First-principles data

crystal & system & functional & remark & Si 2p3/2 CLS relative to Si coordinated to 4 H in an isolated SiH4 molecule, with the pre-adsorption surface work function added [eV] & Si 2p3/2 BE shift due to initial-state effects, relative to Si with bonds to 4 H in SiH4 vapor, with the adsorbate-free surface's WF added [eV] & core-hole relaxation component of the silicon 2p3/2 binding energy shift relative to Si bonded to 4 H in an isolated SiH4 molecule, vacuum-aligned by adding the work function of the adsorbate-free slab [eV] \\
\hline
clean Ir(111) surface & Si atom (in SiH; bonded to H, and to 3 Ir of the surface) of reacted SiH3 (split into SiH (on Ir) and 2 × H (on Ir)), θ = 0.98 nm⁻² & r2SCAN ΔSCF on r2SCAN+rVV10 geometries & not checked against measurements; other products may be lower & -1.76 & 2.03 & -3.79 \\